Calculated properties

At the rVV10 level, K₃Ca₂F₇ in I4/mmm (remark: doubtful: it includes the strain energy of another functional's geometry) shows a formation enthalpy of -3.5 eV atom⁻¹. According to r2SCAN+rVV10, MgAgP in P4/nmm has a formation enthalpy of -0.3 eV atom⁻¹. According to r2SCAN, Sc₃AlO₆ in R3̄ has a formation enthalpy of -3.7 eV atom⁻¹. According to r2SCAN, Cs₂KNaOI₂ in Immm has a formation enthalpy of -1.6 eV atom⁻¹. At the MACE-MPA-0 (machine-learned potential) level, Ta₃MoZn₂C₂ in P3m1 shows a formation enthalpy of -0.3 eV atom⁻¹. According to TPSS, SrCa3Rh6Mg2 in R3m (remark: doubtful: it includes the strain energy of another functional's geometry) has a formation enthalpy of -0.3 eV atom⁻¹. At the PET-MAD-S 1.6 (machine-learned potential) level, Ba2MgAs2 in Cmc21 shows a formation enthalpy of -1.3 eV atom⁻¹. At the LDA level, NaHgSb in P4/nmm shows a formation enthalpy of -0.3 eV atom⁻¹. According to LDA, NaMgTeI in P3m1 has a formation enthalpy of -1.1 eV atom⁻¹. According to optB86b-vdW, Fe₃In in Pm3̄m has a formation enthalpy of 0.2 eV atom⁻¹. At the OFR2 level, La₃FeSb in P4mm shows a formation enthalpy of -0.6 eV atom⁻¹. At the r2SCAN+D3(BJ) level, Ca₃GaN in Pm3̄m shows a formation enthalpy of -0.8 eV atom⁻¹.